Simulation summary

rhombohedral Nb3Mo3Co7 (space group R3m, rhombohedral) was studied in LDA, where its ΔEf equals -0.20 eV/atom.
rhombohedral BiSbSTe2 (space group R3m, rhombohedral) was studied in PET-OMat-S+D3(BJ) (machine-learned potential), where its ΔEf equals -0.27 eV/atom.